Simulation summary

According to r2SCAN, GaNiPt (space group C2/m, monoclinic) has a cell volume per atom of 13.3 Å³ per atom.

At the r2SCAN level, a (010)-oriented CoFe₃Mn surface (space group Cmmm, orthorhombic) (9.9 Å film) shows a density of electronic states g(E) within roughly 0.2 eV on either side of the Fermi level of 0.718 states/eV per atom, a degree of spin polarisation around EF of -53.61 % and a maximum local spin moment of 3.415 μ_B.